DFT results

Crystal & System & Method & Remark & Result \\
\hline
Ni(CH3CH(CH3)NC(CH3)NC(CH3)CH3)(iPr-amd) adsorbed on Al-terminated NiAl(100) & iPr-amd: N,N'-diisopropylacetamidinate & RPBE//rev-vdW-DF2 & the same calculation in rev-vdW-DF2 missed its lab check & formation energy referenced to solid Ni and gas-phase CH4, NH3 and H2 16.79 eV \\
BOC(CH3)(CHC(CH3)(O))/Rh(100) & - & RPBE//rev-vdW-DF2 & the same calculation in rev-vdW-DF2 missed its lab check & formation energy relative to BH3(g), H2O(g), CH4(g) and H2(g) 4.00 eV \\
Si vacancy near the SiO2/4H-SiC(1-100) interface & 0.2 Å into the 4H-SiC from interface 2, at a site bonded to 3 C + 1 O, Fermi level at the VBM of 4H-SiC, against Si & HISS & one site in one model; not checked against measurements & E^f (q = -2) 13.63 eV; E^f (q = -3) 17.24 eV; E^f (q = -4) 21.46 eV \\
atomic N on NH-precovered Mo(321) (14.4 NH/nm²) & supercell area of 1.11 nm² & optB88-vdW//rev-vdW-DF2 & the same calculation in rev-vdW-DF2 missed its lab check on clean surfaces; the layer rearranges into a higher form than its reference, and a lower one may exist; the search may have missed a lower arrangement of the layer & energy of formation from NH3(g) and H2(g) -0.24 eV; adsorption energy relative to that on the clean surface (positive = destabilized) 0.65 eV \\